We ran PBEsol on Ru incorporated on the Co sublattice (RuCo) in Hf2MnCo3 (space group R-3m) (1 in 12) and found that its density of states within about 0.4 eV of the Fermi energy is 1.116 states/eV per atom, its degree of spin polarisation around EF is 1.93 % and its largest atomic spin magnetic moment is 1.855 Bohr magnetons.
When a neutral vacant Zr site (VZr) in a sheet of ZrS2Br2 (30-atom cell) is calculated with r²SCAN, the ionization energy is 6.34 eV.
We ran PBEsol on the (110) facet of FeCo2Pt5Ni2 (space group P2/m) (4.6 Å film) and found that its WF is 5.33 eV.
When the (10-10) surface of UNi2 (space group P63/mmc) (4.2 Å film) is calculated with r²SCAN (remark: doubtful: it includes the strain energy of another functional's geometry), the γ_surf is 1.87 J m-2.
When Cd incorporated on the Zn sublattice (CdZn) (next to 6 Ag and 4 Zn) in SrAg7Zn5 (space group C2) (1 in 10) is calculated with PBEsol, the density of states within about 0.4 eV of the Fermi energy is 0.343 states/eV per atom.
When the (11-20) facet of Hg3S2Se (space group P3m1) (4.2 Å film) is calculated with r²SCAN, the average nearest-neighbor distance ⟨dNN⟩ is 2.498 Å, the film thickness (nucleus to nucleus) is 2.752 Å and the smallest interatomic separation is 2.470 Å.
We ran GFN1-xTB (tight binding) on Sn2Si4CGe5 (space group R3) and found that its C44 is 5.54 GPa, its Hill-averaged Poisson ratio is 0.401 and its Vickers hardness predicted by an empirical model is 2.415 GPa.
When Zn substituting for Fe in Ta4FeP (space group P4/mcc) (1 in 4) is calculated with r²SCAN, the density of states within about 0.4 eV of the Fermi energy is 0.735 states/eV per atom.